{"formula": "hydroxylated α-Al2O3(0001), with 5.1 terminal OH and 5.1 bridging OH per nm²", "case": "reaction O-H* + Si2Cl6 → O-Si(SiCl3)Cl2* + HCl (first ligand exchange; SiCl3 = trichlorosilyl), 1.37 nm² cell", "xc": "r²SCAN+rVV10", "TS bond length of the new H-Cl bond [angstrom]": 1.88, "TS bond length of the new Si-O bond [angstrom]": 1.73, "saddle-point distance R(O···H) of the bond broken in the reaction [angstrom]": 1.03, "saddle-point distance R(Si···Cl) of the bond broken in the reaction [angstrom]": 2.54}